Calculated properties

At the PBEsol + Boltzmann transport level, Si-terminated fluorite CoSi2(111) under a thin melt-quenched Ru layer (layer of 30 atoms per nm², mean of 2 samples, cut with its top layer 0.77 Å above the next (Co) layer, 147 Å² surface cell) (remark: the same calculation in r2SCAN missed its lab check on pure metals; a learned potential made the layer; so thin a layer can crystallize, which makes the result depend on the cell) shows a diffuseness 1 - p of electron scattering (share of drift momentum lost, 0 if specular) of 0.714 and an added resistivity times thickness per surface of a thick film of 13.28 μΩ cm nm. According to r2SCAN+rVV10, zinc blende Al0.67Sc0.33N with Mg on 18.8% of the cation sites and compensating vacancies on 6.25% of the N sites (stress-free, one quasi-random Al23Sc16Mg9N45 cell) has a mean Bader charge of Al of 2.46 e, a mean Bader charge of Sc of 1.86 e, a mean Bader charge of Mg of 1.66 e and a mean Bader charge of N of -2.25 e. At the r²SCAN level, Sb_Zr in monoclinic ZrO2 (in the q = -1 charge state) shows a Bader charge of O (one atom 2.0 Å from the defect's centre) of -1.31 e, a Bader charge of O (mean over 2 atoms 2.1 Å from the defect's centre) of -1.32 e, a Bader charge of O (mean over 3 atoms 2.5 Å from the defect's centre) of -1.33 e, a Bader charge of O (one atom 2.6 Å from the defect's centre) of -1.33 e, a Bader charge of Zr (one atom 3.3 Å from the defect's centre) of 2.65 e and a Bader charge of Zr (one atom 3.4 Å from the defect's centre) of 2.65 e. At the r²SCAN level, Cu grain-boundary diffusion in the (11-21)[1-100] symmetric tilt GB of HCP Ru (remark: this method missed its lab check) shows an activation energy including any defect formation (along [1-100]) of 3.19 eV, an activation energy including any defect formation (along [11-2-6]) of 3.19 eV, an activation energy in the easiest direction minus the bulk's of -1.56 eV and an activation energy in the easiest direction minus the bulk's, plus the segregation energy of -2.10 eV. According to ωB97X-D3(BJ), gaseous ScCl⁻ (doublet, anion of: scandium monochloride) has a Sc-Cl distance of 2.422 Å. According to HSE06, C on N's site next to interstitial H in wurtzite AlN (space group P63mc) (in its lowest form at each charge) (remark: the pair may not be bound; not checked against measurements) has a lowest principal value of the elastic dipole (positive if it expands the crystal) (charge -2, Fermi level at the valence band top) of 1.9 eV, a middle principal value of the elastic dipole (positive if it expands the crystal) (charge -2, Fermi level at the valence band top) of 17.3 eV and a highest principal value of the elastic dipole (positive if it expands the crystal) (charge -2, Fermi level at the valence band top) of 17.7 eV. According to HSE06+rVV10 on r2SCAN+rVV10 geometries, single Co atom on freestanding pristine monolayer SnS2 in the 1T phase (remark: not checked against measurements) has a barrier to pass through the sheet from where it lands of 2.33 eV. According to LAK on r2SCAN geometries, a Zn atom (bonded to 4 O; 3.29 Å from the defect) at an O vacancy (charge +2; the missing O was bonded to 1 In and 2 Ga; nearest metals Ga at 2.6 Å, In at 2.7 Å, Ga at 2.8 Å, Zn at 3.3 Å and Ga at 3.3 Å) in a-InGaZnO (In:Ga:Zn = 2:1:2) (remark: such values missed their lab check; a learned potential made the glass; the sign means little, as η is near 1) has a quadrupole coupling C_Q of ⁶⁷Zn of -19.6 MHz. According to r²SCAN, an O atom (bonded to 3 In and 1 Zn; 3.32 Å from the defect) at an O vacancy holding one H (charge +1; as H on metal; the missing O was bonded to 2 In and 2 Ga; nearest metals Ga at 1.8 Å, In at 2.1 Å, Ga at 2.3 Å, In at 2.5 Å and In at 3.6 Å) in amorphous phase of InGaZnO4 (270 K/ps quench) (remark: not checked against measurements; a learned potential made the glass; without the cell's charged background, about 0.2 eV higher per unit of positive charge; with the core hole its sign may differ) has an initial-state O 1s binding-energy shift (relative to its element's mean in the defect-free film) of 0.41 eV and an initial-state O 1s binding-energy shift (relative to the same atom without the defect) of 0.12 eV. According to transition-state theory on r2SCAN+rVV10, the reaction [C5H7O2]* + Ru(tmm)(CO)3 → [C5H7O2]Ru(tmm)(CO)2* + CO (Ru(tmm)(CO)3 = tricarbonyl(trimethylenemethane)ruthenium) at a full inhibitor layer of acetylacetone (enol) (bound by Hacac + OH* → C5H7O2* + H2O; 3.3 per nm²), less one molecule per cell, on amorphous HfO2 with 6.7 OH per 100 Å² of surface (A = 1.19 nm², P = 10 Pa) (remark: not checked against measurements; an unconfirmed saddle; one patch of a glass that a learned potential made; with estimated vibrations) has a log10 of the net rate per site in s⁻¹, ignoring competing reactions (150 °C) of -20.7, a log10 of the net rate per site in s⁻¹, ignoring competing reactions (250 °C) of -16.9 and a log10 of the net rate per site in s⁻¹, ignoring competing reactions (350 °C) of -14.2. At the r²SCAN level, Cl_O in amorphous In-Ga-Zn-O (In:Ga:Zn = 2:1:1) (O site, pre-defect bonds 1.99/2.02 Å to Zn and 2.15/2.17 Å to In, EF = EC, vs. ½Cl2 and ½O2) (remark: a learned potential made the glass; not checked against measurements; one site in one model) shows a formation energy (charge +1) of 1.62 eV. According to LDA, rutile-phase TiO2 containing 2 Al in place of Ti and 1 vacant O site per 16 formula units (most stable of the arrangements considered, (101) epilayer, +1% equibiaxial strain, symmetry P1, directions of the ideal rutile lattice, one domain at 0 K, strain held constant) (remark: the same calculation in r2SCAN+rVV10 missed its lab check; the rutile cell can't hold a distortion that may lower it; for one orientation of the dopants; the cell is polar, so this may be a frozen ferroelectric's response; r2SCAN+rVV10 missed a lab check of how strain shifts anatase's soft mode; undoped rutile TiO2 comes out much too soft) has a polarization induced by 1 MV/cm (normal to the film, in the softer sense) of 18.86 μC/cm² and an energy density stored at 1 MV/cm (normal to the film, in the softer sense) of 5.54 J/cm³. According to binary-encounter-Bethe (BEB) theory on Hartree-Fock orbitals with an ωB97M-V threshold, gaseous Zr(NH2)2(NMe2) (name: diamido(dimethylamido)zirconium) (remark: not checked against measurements; Hartree-Fock's electronic state may differ from DFT's) has a total electron-impact ionization cross section at 50 eV of 17.2 Å², a total electron-impact ionization cross section at 70 eV of 18.1 Å², a total electron-impact ionization cross section at 100 eV of 17.6 Å², a total electron-impact ionization cross section at 200 eV of 14.0 Å², a total electron-impact ionization cross section at 500 eV of 8.22 Å² and a total electron-impact ionization cross section at 1000 eV of 4.99 Å². According to r2SCAN with HSE06 band edges, Zn_i in ferroelectric LiTaO3 (best-case growth conditions for incorporation, μ_Zn = 0 eV with the elemental standard state as zero) (remark: a lower state may be missing; not checked against measurements) has a formation energy with Fermi level at valence band top (charge +1) of -1.43 eV. At the RPBE//r2SCAN+rVV10 level, the reaction Cl* + H* → HCl(g) (recombinative desorption) at neighbouring atoms of two dimers in one row (Si-Cl and Si-H) on Si(001) 2×1 surface, H-terminated away from the reaction site, with one Sn atom immediately beneath the site (in-plane supercell area 2.36 nm²) (remark: not checked against measurements) shows a reaction energy (to the separated products) of 2.74 eV, a reaction energy (to the adsorbed products, before desorption) of 2.78 eV and a desorption energy of the gaseous product of -0.04 eV. At the r²SCAN level, interstitial H near the interface of orthorhombic Hf0.5Zr0.5O2(100) on amorphous SiO2 (0.9 Å into the amorphous SiO2 from interface 1, bonded to 1 O at charge +1, bonded to 1 Si at charge -1) (remark: one site in one model; shallow levels aren't counted) shows a stable charge with the Fermi level at the VBM of orthorhombic Hf0.5Zr0.5O2 of 1 e and a stable charge with the Fermi level at the CBM of orthorhombic Hf0.5Zr0.5O2 of -1 e. According to LDA, a rutile TiO2/HfO2 (110) superlattice (P-1, 2:1 cation planes per period, zero-stress geometry, ideal rutile frame with a ≤ b, monodomain, fixed strain, 0 K) (remark: the same calculation in r2SCAN+rVV10 missed its lab check; the rutile cell can't hold a distortion that may lower it; undoped rutile TiO2 comes out much too soft) has a permittivity between fields of ±1 MV/cm (normal to the layers) of 65.6, a polarization induced by 1 MV/cm (normal to the layers) of 5.72 μC/cm² and an energy density stored at 1 MV/cm (normal to the layers) of 2.84 J/cm³. According to ωB97M-V/SMD//B3LYP-D4, the aqueous cleavage of the Si-O bond of Si(OSiH3)F2-OSiH3 (a cluster model of SiO2) by NH2OH (by its O) (3 further explicit waters, etchant at 1 mol/L, associative path) (remark: this method missed its lab check; the change with temperature is unreliable) has a Gibbs energy barrier at 80 °C (largest rise from the reactants or any minimum reached first, even off the path) of 63.3 kJ/mol and a log10 of the Eyring rate per bond in s⁻¹ (80 °C, 1 mol/L of etchant) of 3.5. At the BEEF-vdW on rev-vdW-DF2 geometries level, an ordered monolayer of the carboxylic acid C9H18O2 (R-COOH → RCOO* + ½ H2, R = octyl) on bare Mo(110) substrate (molecules packed at 3.58 per nm², 1 to a cell) (remark: not checked against measurements; a carboxylate has bent over, and binds through its carbon too) shows a reaction energy per molecule (from the uncoated surface and the gas, negative if favourable) of -2.31 eV. According to scalar-relativistic PBE0, an isolated pair of neutral Ba and Bi atoms (lowest electronic state found, relative to the separate atoms) (remark: not checked against measurements) has an interaction energy (0.9 Å apart) of 625.4 eV, an interaction energy (1 Å apart) of 402.4 eV and an interaction energy (1.1 Å apart) of 265.3 eV. According to DD-RSH-CAM, Al_i in ordered Hf0.5Zr0.5O2 (space group P2_1) (chemically ordered alloy) (remark: a lower state may be missing; this method missed its lab check on levels) has a zero phonon line (hole capture at charge +2) of 5.21 eV, a relaxation energy (hole capture at charge +2) of 0.99 eV, an emission peak if radiative (hole capture at charge +2) of 4.21 eV and an emission width at 300 K (hole capture at charge +2) of 0.65 eV. At the HSE06 on r2SCAN geometries level, Cu_i in amorphous Sc2O3 (total charge -1, EF halfway between the band edges, sample mean over cells with the metal at each cell's lowest-energy site) (remark: not checked against measurements; a learned potential made the glass) shows a solution energy (against a free Cu atom) of 0.61 eV. According to RPBE on rescaled rev-vdW-DF2 geometries, subsurface F_i beneath Al/Rh-terminated RhAl(110) (areal fluorine concentration 1.3 nm⁻², lowest-energy configuration with the atom 2.15–4.3 Å below the surface) (remark: the same calculation in rev-vdW-DF2 missed its lab check on pure metals) has an absorption energy (F taken from gaseous HF minus ½ H2, negative if exothermic) of 3.98 eV. According to scalar-relativistic Hartree-Fock, an isolated pair of neutral Sr atoms (lowest electronic state found, relative to the separate atoms) (remark: not checked against measurements) has an interaction energy (0.3 Å apart) of 9139.8 eV, an interaction energy (0.35 Å apart) of 6110.7 eV, an interaction energy (0.4 Å apart) of 4263.5 eV, an interaction energy (0.45 Å apart) of 3113.8 eV, an interaction energy (0.5 Å apart) of 2275.7 eV and an interaction energy (0.6 Å apart) of 1229.7 eV. According to PBE0-D3(BJ)//ωB97X-D3(BJ), gaseous Mn(O2CH)2⁻ (septet, anion of: bis(formato)manganese) (remark: a ground state's spin is unsure) has an electronic energy of the quintet relative to the septet of 0.13 eV. At the transition-state theory on rev-vdW-DF2//r2SCAN+rVV10 level, the reaction Sb (adatom) + Ge (top layer) → Sb (top layer) + Ge (adatom) (an adatom's exchange into the top layer) on 2×1-reconstructed clean Ge(001) (in-plane supercell area 2.56 nm²) (remark: not checked against measurements) shows a log10 of the rate constant of crossing the barrier in s⁻¹ (300 °C) of 7.4, a log10 of the rate constant of crossing the barrier in s⁻¹ (400 °C) of 8.2 and a log10 of the rate constant of crossing the barrier in s⁻¹ (500 °C) of 8.8. At the HISS level, Pd_Si in zinc-blende Si0.5Ge0.5 (ordered-alloy cell, N↑ − N↓ equivalent to 0 μB with defect charge 0 and 1 μB with defect charge -1) (remark: the same atoms are lower as another defect; the spin is unsure; the carrier changes its orbital on the way; other motions may carry the capture; such barriers missed their lab check, and real ones can be far lower) shows a Marcus capture barrier (electron capture at charge 0) of 0.17 eV. At the rev-vdW-DF2 level, Sb_Ge in free-standing puckered monolayer GeSe (remark: not checked against measurements) shows a formation energy when neutral (from solid Sb and diamond-structure Ge) of 0.95 eV. According to ωB97M-V//ωB97X-D3(BJ), the gas-phase ion-pair formation e⁻ + Ru(cod)(CO)2 → Ru(cod)(CO)⁻ + CO⁺ + e⁻ (cod: 1,5-cyclooctadiene) (remark: not checked against measurements) has a thermochemical threshold energy at 0 K of 15.08 eV. At the scalar-relativistic CCSD(T) level, an isolated neutral Ru–Hg atom pair (lowest-energy electronic solution found, vs. two non-interacting atoms) (remark: not checked against measurements) shows an interaction energy (2.6 Å apart) of -0.131 eV. At the transition-state theory on RPBE//r2SCAN+rVV10 level, the reaction Si2H6(g) → SiH3* + SiH3* (dissociative adsorption) at the two atoms of one dimer (bare Si and bare Si) on otherwise H-covered Si(001)-2×1, with one Sb atom just under the site (2.36 nm² cell) (remark: r2SCAN+rVV10 missed its lab check on barriers; a lower path may exist) shows a log10 of the rate of crossing the barrier in s⁻¹ (from the gas at 1 Torr, per free site, 400 °C) of -9.6, a log10 of the rate of crossing the barrier in s⁻¹ (from the gas at 1 Torr, per free site, 600 °C) of -6.9, a log10 of the rate of crossing the barrier in s⁻¹ (from the gas at 1 Torr, per free site, 800 °C) of -5.2 and a log10 of the rate of crossing the barrier in s⁻¹ (from the gas at 1 Torr, per free site, 1000 °C) of -4.0. According to DLPNO-CCSD(T)/CBS//B3LYP-D4 plus ωB97M-V/SMD solvation, the solution-phase reaction CH3C(O)OOH + SiHF3 → CH3COOH + SiF3(OH) (solvent: water) (pure water as a continuum only, non-dissociated solutes at 1 mol/L) (remark: checked against only a few measurements) has a Gibbs energy of reaction at 25 °C of -456.4 kJ/mol.